First-principles data

r2SCAN ΔSCF on r2SCAN+rVV10 geometries gives a surface Ru atom (bonded to 2 H and 9 Ru, and to Si of the adsorbate; 1.1 Å below the adsorbate-free surface's top heavy atom) beside reacted SiH3(NiPr2) (split into C6H14NSi (on O and Ru) and 3 × H (on Ru)) on Ru(0001), with a quarter layer of O in hcp hollows (2×2) (coverage 0.99 per nm²) (remark: its lab check passed, but had no case like this; other products may be lower) a core-level Ru 3d5/2 binding energy (from the Fermi level, calibrated to one measured line) of 279.72 eV, a core-level Ru 3d5/2 binding-energy shift (relative to the substrate's own line) of -0.28 eV, an initial-state part of the Ru 3d5/2 shift (relative to the substrate's own line) of -0.29 eV and a final-state (screening) part of the Ru 3d5/2 shift (relative to the substrate's own line) of 0.01 eV. r2SCAN ΔSCF on r2SCAN+rVV10 geometries gives a surface Ru atom (bonded to 6 Al and 4 Ru, and to Zr of the adsorbate; 0.2 Å below the adsorbate-free surface's top heavy atom) beside intact adsorbed ZrCl4 on bare RuAl(110) (coverage 1.00 per nm²) (remark: its lab check passed, but had no case like this; its calibration, in a metal, may not carry over) a core-level Ru 3d5/2 binding energy (from the Fermi level, calibrated to one measured line) of 278.93 eV. r2SCAN ΔSCF on r2SCAN+rVV10 geometries gives a Ru atom (bonded to 4 C, and to 4 Mo of the surface) of intact adsorbed RuCp2 on bare Mo(110) surface (coverage 0.89 per nm²) (remark: its lab check passed, but had no case like this; partly dissociated, with a bond stretched by over 18%; its calibration, in a metal, may not carry over; less sure for a transition metal in a compound) a core-level Ru 3d5/2 binding energy (from the Fermi level, calibrated to one measured line) of 279.50 eV. r2SCAN ΔSCF on r2SCAN+rVV10 geometries predicts that a Ru atom (in C14H17Ru; bonded to 10 C) of the adsorbed product of the step Ru(EtCp)2 → C14H17Ru* + H* (Ru(EtCp)2 dissociates at a C-H bond of an ethyl's CH3) on bare Ir(111) surface (coverage 0.98 per nm²) (remark: its lab check passed, but had no case like this; its calibration, in a metal, may not carry over; the product may have lower forms; a charge-transfer final state, so the main line may lie higher; less sure for a transition metal in a compound) has a core-level Ru 3d5/2 binding energy (from the Fermi level, calibrated to one measured line) of 280.17 eV. HSE06 ΔSCF on r2SCAN+rVV10 geometries predicts that a Ru atom (in a molecule with no bond to the surface; bonded to 10 C) of intact adsorbed RuCp2 on (101) surface of α-cristobalite SiO2 with a single-silanol density of 4.9 nm⁻² (coverage 0.61 per nm²) (remark: its lab check passed, but had no case like this; its calibration, in a metal, may not carry over; less sure for a transition metal in a compound) has a core-level Ru 3d5/2 binding energy (from the vacuum level of the adsorbate-free surface, calibrated to one measured line) of 285.94 eV.